TiMo8 [I4/mmm] was studied in r2SCAN (remark: metallic, and in good metals electrons carry most of the heat), where its Pugh's ratio B/G equals 2.21, its longitudinal sound velocity equals 6.48 km/s, its transverse sound velocity equals 3.44 km/s, its Debye-averaged speed of sound equals 3.84 km/s, its characteristic Debye temperature Θ equals 457 K and its κL,min equals 1.2 W m⁻¹ K⁻¹. Within r2SCAN+rVV10, Sr2La4As3N2 [I4/mmm] (remark: metallic, and in good metals electrons carry most of the heat) is found to have a Pugh's ratio B/G of 1.96, a longitudinal sound velocity of 4.47 km/s, a transverse sound velocity of 2.46 km/s, a Debye-averaged speed of sound of 2.75 km/s, a characteristic Debye temperature Θ of 273 K and a κL,min of 0.58 W m⁻¹ K⁻¹.